formula  space group  system  experimental value  theory  remark  room-temperature resistivity [μΩ-cm]
Al7Cu  Fmmm, #69  in the unit cell of AgAl7  -  r²SCAN  -  6
GaLaPd2  R-3m, #166  in the unit cell of LaPd2Sn  -  GGA-PBEsol  -  25
CS3Y4  I4/mmm, #139  -  -  r²SCAN  -  27
SrRuCuSi2  I-4m2  -  -  GGA-PBEsol  -  30
V2W3Zr2  R-3m, #166  -  -  GGA-PBEsol  -  37
AuCuZn4  C2/m  -  -  r²SCAN  -  6
LuB2C2  I4/mcm  -  -  GGA-PBEsol  -  15
BaZnSn  P63/mmc  -  -  r²SCAN  doubtful  76
LaAuAl  Imm2  on the lattice of LaZnAl  -  GGA-PBEsol  -  44
VWCN  Pm  on the lattice of TaWCN  -  r²SCAN  doubtful  33
ordered IrAl0.5Ga0.5  Fm-3m, #225  -  -  r²SCAN  -  8
AgAlCaZn2  Imm2, #44  in the unit cell of SrAgZn2Al  -  GGA-PBEsol  -  18
Pt5Cu  P-62m  -  -  GGA-PBEsol  -  31
AgAuInMg  F-43m, #216  in the unit cell of MgIrAgIn  -  GGA-PBEsol  -  6
BaCaGa2Zn2  P-3m1, #164  -  -  GGA-PBEsol  -  37
Au  Fm-3m  +2% uniaxial strain along [110]  unstrained Au (Fm-3m): resistivity = 2.3 μΩ cm (bonding wire)  GGA-PBEsol  -  2
CaNi2GaSi  I4mm  -  -  GGA-PBEsol  -  15
VPd2  Immm  -  -  r²SCAN  -  16
Pt2CuZn5  I4/mmm  -  -  r²SCAN  -  10
Ag2Al  C2/c, #15  -  Ag2Al (P63/mmc): resistivity = 29.7 μΩ cm (298 K)  GGA-PBEsol  -  6
HfTa3C2As2  P3m1  -  -  r²SCAN  -  21
Au2Ga2MgSr  P-3m1, #164  -  -  GGA-PBEsol  -  15
C2N3V2W3  P-6m2, #187  -  -  r²SCAN  -  67
ordered Sr0.5Ca0.5Au  Fm-3m, #225  -  -  r²SCAN  -  13